DFT results

Q: What does PBEsol give for rhombohedral V4Pt (R-3m)?
A: The density of states within about 0.2 eV of the Fermi energy is 0.992 states/eV per atom, the Hill-averaged shear modulus G_H is 89.52 GPa, the VRH-averaged elastic modulus E is 237.6 GPa, the C11 is 337.6 GPa, the C12 is 197.5 GPa and the C13 is 157.6 GPa.

Q: What does PET-OMAD-S (machine-learned potential) give for orthorhombic RbSnH (Ama2)?
A: The lowest q = 0 optical phonon frequency ν_opt (minus sign if imaginary) is 42.76 cm^-1.

Experiment gives ZrNi2Al (Fm-3m) a band gap of 0 eV (Heusler, a metal, no gap).
Q: What does PBEsol give for ZrNi2Al (Fm-3m)?
A: The computed band gap is 0.00 eV.

Task: estimate the r2SCAN result for epsilon-tricobalt nitride.
Answer: volume per atom 9.5 Å³/atom

Task: estimate the HSE06 result for tetragonal YCuAl5 (P4/mmm).
Answer: volume per atom 17.9 Å³/atom

Task: estimate the PBEsol result for tetragonal B2NP (P-4m2) (at 6 GPa).
Answer: volume per atom 8.3 Å³/atom

Task: estimate the r2SCAN result for orthorhombic ordered SrAuAs0.75P0.25 (Imm2) (under biaxial strain of -1.5% in the (001) plane).
Answer: volume per atom 25.5 Å³/atom

Q: What does SevenNet-0 (machine-learned potential) give for trigonal CdBe7S5Se3 (P3m1) (ε_biax = +1.5% in the (0001) plane, all other strains zero)?
A: The elastic strain energy is 3.715 meV per atom and the direction-averaged in-plane stress σ_ip (positive for tension) is 2.290 GPa.

Experimentally, La2O3 (C-form, Ia-3) has an optical gap of 5.6 eV (film, onset of strong absorption, UV absorption edge).
Task: estimate the HISS result for rhombohedral lanthana (R-3c).
Answer: computed min. direct gap 6.160 eV

Task: estimate the PET-OMAD-S+D3(BJ) (machine-learned potential) result for tetragonal ordered ZnGe0.5Si0.5P2 (I-4).
Answer: lowest q = 0 optical phonon frequency ν_opt (minus sign if imaginary) 95.07 cm^-1, isotropic average of the lattice thermal conductivity tensor at 300 K 35.29 W m⁻¹ K⁻¹, lattice thermal conductivity perpendicular to the c axis at 300 K 35.91 W m⁻¹ K⁻¹, κ_L,c(300 K) 34.05 W m⁻¹ K⁻¹ and average lattice thermal conductivity of the isotopically pure crystal at 300 K 37.61 W m⁻¹ K⁻¹

Q: What does PET-OMAD-S (machine-learned potential) give for orthorhombic Pb3CdSTe3 (Amm2) (remark: without LO-TO splitting)?
A: The top zone-centre optical mode is 198 cm^-1.

Task: estimate the r2SCAN result for rhombohedral BiScF6 (R-3) (remark: doubtful).
Answer: static dielectric constant ε_0 9.2

Task: estimate the DSH+SOC result for tetragonal SrAl2Po4 (I422).
Answer: computed band gap 1.02 eV

Task: estimate the HSE06 result for orthorhombic AgAlSeS (I2_12_12_1).
Answer: volume per atom 23.0 Å³/atom

Task: estimate the r²SCAN+rVV10 result for ZrMo2Te6 (P-31m).
Answer: lowest q = 0 optical phonon frequency ν_opt (minus sign if imaginary) -46.61 cm^-1

Q: What does PET-OMAD-S (machine-learned potential) give for IrIn6 (P4/mmm) (remark: without LO-TO splitting)?
A: The top zone-centre optical mode is 168 cm^-1.

Q: What does PET-OMAD-S+D3(BJ) (machine-learned potential) give for rhombohedral ordered Mg0.2Cd0.8S0.4Se0.6 (R3m)?
A: The lowest q = 0 optical phonon frequency ν_opt (minus sign if imaginary) is 22.83 cm^-1.

Task: estimate the SevenNet-0 (machine-learned potential) result for monoclinic Pd4AuSn (C2/m) (+0.75% uniaxial strain parallel to [001]).
Answer: volume per atom 16.8 Å³/atom

Task: estimate the HSE06 result for trigonal ordered CaAuP0.5As0.5 (P3m1) (at 4 GPa).
Answer: computed band gap 0.00 eV

Q: What does MACE-MPA-0+D3(BJ) (machine-learned potential) give for monoclinic ordered GaAlTe2.5S0.5 (Cm) (remark: doubtful: this method may have relaxed the cell to another structure than the given one)?
A: The volume per atom is 27.2 Å³/atom.

Task: estimate the MACE-MPA-0 (machine-learned potential) result for trigonal SrPtSeO6 (P312) (remark: without LO-TO splitting).
Answer: top zone-centre optical mode 609 cm^-1

Q: What does PBEsol give for Ti2Al3Ag3 (Pm) (remark: doubtful: the cells may differ in a second way, such as a distortion that only some of them made, so their differences needn't come from the stated change)?
A: The density of states within about 0.4 eV of the Fermi energy is 0.574 states/eV per atom, the Hill-averaged shear modulus G_H is 45.95 GPa, the VRH-averaged elastic modulus E is 122.0 GPa and the maximum phonon frequency at Γ (simulation cell) is 335.3 cm^-1.

Task: estimate the HSE06 result for LaZnGe (Imma).
Answer: density of states within about 0.2 eV of the Fermi energy 0.465 states/eV per atom

Task: estimate the vdW-DF2 result for InGaPSb (Pmm2) (+3% uniaxial strain along [100]).
Answer: lowest q = 0 optical phonon frequency ν_opt (minus sign if imaginary) 31.65 cm^-1